First-principles data

Crystal & Space group & Theory & Mean formation energy of a set of vacancies [eV] \\
\hline
Y$_{2}$NiSi$_{3}$ & Fddd, #70 & r²SCAN & 2.35 \\
Sc$_{3}$Nb$_{2}$Si$_{3}$ & P6$_{3}$/mcm, #193 & r²SCAN & 2.78 \\